DFT results

With r2SCAN+rVV10, we obtain for the (100) surface of Ba2PdAs2 [C2/m] (ending in Ba over As) a direction-averaged surface stress (tensile positive) of 0.3 N/m. Calculations on Cr on Sb's site in stibnite Sb2S3 [Pnma] (site 4c at 0.35 0.25 0.96) with r2SCAN+rVV10 with HSE06 band edges yield an emission FWHM at 300 K for hole capture in charge state -1 of 0.41 eV. With r2SCAN, we obtain for a substitutionally disordered alloy of Cr<sub>1.25</sub>Ta<sub>3.75</sub>Si<sub>3</sub> [I4/mcm, No. 140] a volume per atom of 15.1 Å³/atom. With HSE06, we obtain for the (10-3) facet of sodium tetraiodoindate (NaInI<sub>4</sub>) [P2<sub>1</sub>/c, No. 14] (Na<sub>0.5</sub>I (out of NaInI<sub>4</sub>) termination above Na<sub>0.5</sub>InI<sub>3</sub> (out of NaInI<sub>4</sub>) and NaInI<sub>4</sub>, from the bulk band edges) an IP of 6.48 eV. With r2SCAN, we obtain for the (10-10) facet of Mg2 Rh3 Te1 [P-3m1, No. 164] (MgRh termination above RhTe) a Δz of surface Mg (positive away from the slab center) of -0.01 Å and a Δz of surface Rh (positive away from the slab center) of -0.36 Å. With RPA+ on HSE06's orbitals, we obtain for Fe<sub>i</sub> diffusion in wurtzite beryllia (q=0, unpaired electrons: 2) (remark: this method missed its lab check) a (0 0 1) in-plane migration barrier of 0.52 eV. With HSE06, we obtain for a defect pair of a vacancy on the Ge sublattice and a Sb substitutional on Ge in argutite (germanium oxide) a net spin moment at charge -2 of 1 Bohr magnetons and a net spin moment at charge -3 of 0 Bohr magnetons. Calculations on P<sub>i</sub> diffusion in rhombohedral yttrium oxide fluoride (q=-1) with RPA+ on HSE06's orbitals (remark: this method missed its lab check) yield a 3D migration barrier of 1.19 eV. With r2SCAN, we obtain for the (011) facet of Ca2 Mg1 Ni2 [Immm, No. 71] (half a plane of Mg termination above CaNi) a Δz of surface Mg (positive away from the slab center) of -0.02 Å. With r2SCAN, we obtain for the dilute limit of Ru doping in phi-Mn<sub>3</sub>Al<sub>10</sub> (remark: it replaces Mn) a solution enthalpy at the solid solubility limit of 0.36 eV, a solute-induced volume change of 2.2 Å³ per solute atom and a magnetic moment of the solute atom of 0.2 Bohr magnetons. With r2SCAN, we obtain for the (110) facet of monticellite (calcium magnesium orthosilicate) [Pnma, No. 62] (SiO termination above 2 O and O) an occupied surface-state level above the bulk VBM of 0.95 eV, a bulk CBM minus lowest unoccupied surface-state energy of 0.52 eV and a direction-averaged surface stress (tensile positive) of -0.3 N/m. Calculations on P on In's site in In7GaP8 [F-43m] (site 4a at 0 0 0) with r2SCAN+rVV10 with HSE06 band edges (remark: further charges may be stable) yield an ε(2+/+) − E<sub>v</sub> of 0.92 eV, an E<sub>c</sub> − ε(2+/+) of 0.49 eV, an ε(+/0) − E<sub>v</sub> of 1.16 eV and an E<sub>c</sub> − ε(+/0) of 0.25 eV. Calculations on the (30-1) facet of Ca4 Ge4 In1 [C2/c, No. 15] (Ca termination above Ge) with r2SCAN yield a surface energy per unit area of 0.72 J m⁻². Calculations on the (0001) facet of titanium monophosphide (TiP) [P6<sub>3</sub>/mmc, No. 194] (half a plane of P termination above Ti) with r2SCAN yield a surface energy per unit area of 2.24 J m⁻². With r2SCAN, we obtain for a defect pair of a S substitutional on O and a C substitutional on Si in quartz (silicon dioxide) [P3<sub>2</sub>21, No. 154] (remark: C_Si–S_O can rearrange into a lower defect; the host may rearrange around C_Si–S_O(+2)) an E<sub>b</sub> (energy cost of separating the pair) for (C<sub>Si</sub>–S<sub>O</sub>)<sup>••</sup> from C<sub>Si</sub><sup>•</sup> + S<sub>O</sub><sup>•</sup> of 1.78 eV. Calculations on the (0001) facet of As3 Ba5 [P6<sub>3</sub>/mcm, No. 193] (half a plane of Ba termination above Ba<sub>3</sub>As<sub>3</sub>) with r2SCAN+rVV10 yield a calculated electronic band gap of the surface of 0.00 eV. Calculations on a defect pair of a N substitutional on O and a N substitutional on O in cubic yttrium(III) oxide [Ia-3, No. 206] with HSE06 yield a net spin moment at charge +3 of 1 Bohr magnetons, a net spin moment at charge +2 of 2 Bohr magnetons, a net spin moment at charge +1 of 1 Bohr magnetons and a net spin moment at charge -2 of 0 Bohr magnetons. With r2SCAN, we obtain for the (111) facet of hafnium oxysulfide (HfOS) [P2<sub>1</sub>3, No. 198] (3 S termination above 3 Hf, from the bulk band edges) an IP of 7.25 eV. Calculations on a neutral Sc vacancy in Sr3ScRhO6 [R-3c] (Sc-rich) with r2SCAN yield an unrelaxed E<sub>form</sub> of 11.94 eV and a change in total magnetic moment of 2.9 Bohr magnetons. With r2SCAN with HSE06 band edges, we obtain for a Li interstitial in polonium(IV) oxide (PoO<sub>2</sub>) [Fm-3m, No. 225] (in the growth that favours it most) a formation energy for E<sub>F</sub> in the middle of the band gap of 0.86 eV. Calculations on a F substitutional on Se in Mg2 S2 Se1 Zn1 [Cmc2<sub>1</sub>, No. 36] (in the growth that favours it most) with r2SCAN with HSE06 band edges yield a formation energy for E<sub>F</sub> in the middle of the band gap of 1.06 eV. With r2SCAN with HSE06 band edges, we obtain for a Cl substitutional on O in lanthanum pyrosilicate (La<sub>2</sub>Si<sub>2</sub>O<sub>7</sub>) [P1, No. 1] (site 1a at 0.64 0.04 0.01, in the growth that favours it most) (remark: further charges may be stable) a formation energy (charge +1, Fermi level at VBM) of -1.54 eV. Calculations on Ca on Cs's site in anti-CdCl2-type Cs2O [R-3m] (in the growth that favours it most) with r2SCAN+rVV10 with HSE06 band edges yield a formation energy (charge +1, Fermi level at VBM) of -0.65 eV, a formation energy (charge 0, Fermi level at VBM) of 1.04 eV and a formation energy (charge -1, Fermi level at VBM) of 3.97 eV. With r2SCAN, we obtain for the (110) surface of RuNbO4 [I41md] (ending in 2 O over RuNb) a surface energy per unit area of 1.38 J m⁻². Calculations on As on S's site in InSiS3 [C2/m] (site 4i at 0.43 0 0.74) with r2SCAN+rVV10 with HSE06 band edges yield an ε(3+/+) − E<sub>v</sub> of 0.12 eV, an E<sub>c</sub> − ε(3+/+) of 2.17 eV, an ε(+/0) − E<sub>v</sub> of 0.70 eV, an E<sub>c</sub> − ε(+/0) of 1.58 eV, an ε(0/-) − E<sub>v</sub> of 0.86 eV and an E<sub>c</sub> − ε(0/-) of 1.42 eV. With r2SCAN with HSE06 band edges, we obtain for a P substitutional on Si in Fe1 Ru1 Si1 Ti1 [F-43m, No. 216] (in the growth that favours it most) a formation energy (charge +1, Fermi level at VBM) of 1.20 eV and a formation energy (charge 0, Fermi level at VBM) of 2.57 eV. Calculations on the (110) facet of Bi1 La3 Se6 [Cmc2<sub>1</sub>, No. 36] (Se termination above La, from the bulk band edges) with r2SCAN+rVV10 yield an IP of 5.46 eV. Calculations on the (0001) facet of C2 O6 Sr1 Zn1 [R-3, No. 148] (half a plane of Zn termination above CO<sub>3</sub>) with r2SCAN yield a bulk CBM minus lowest unoccupied surface-state energy of 0.25 eV and a direction-averaged surface stress (tensile positive) of 0.7 N/m. With r2SCAN+rVV10 with HSE06 band edges, we obtain for Zr on Sc's site in BiScTe3 [R3m] an ε(+/0) − E<sub>v</sub> of 0.85 eV and an E<sub>c</sub> − ε(+/0) of 0.43 eV. Calculations on the (001) facet of anti-K2NiF4-type Ca<sub>4</sub>P<sub>2</sub>O (Ca termination above P, from the bulk band edges) with HSE06 yield an E<sub>vac</sub> − E<sub>CBM</sub> of 1.83 eV. With r2SCAN, we obtain for O7 Sn2 Sr3 [Cmcm, No. 63] an E<sub>form</sub> of -2.57 eV atom⁻¹. Calculations on the (001) surface of BaCoF5 [P212121] (ending in 2 F over BaF) with r2SCAN+U yield a surface energy per unit area of 0.38 J m⁻².